Simulation summary

At the transition-state theory on rev-vdW-DF2//r2SCAN+rVV10 level, (2,4-dimethylpentadienyl)(ethylcyclopentadienyl)ruthenium adsorbed on a full inhibitor layer of trimethoxy(propyl)silane (bound by Si(nPr)(OMe)3 + H* → SiC5H13O2* + CH4O; 2.8 per nm²), less one molecule per cell, on amorphous SiO2 surface with an OH density of 4.1 nm⁻² (surface cell area 1.45 nm², p = 10 Pa) (remark: not checked against measurements; one patch of a glass that a learned potential made; the slab has a lower form; with estimated vibrations) shows a base-10 logarithm of the equilibrium fractional coverage of the intact adsorbate at 250 °C, without reactions of -8.0.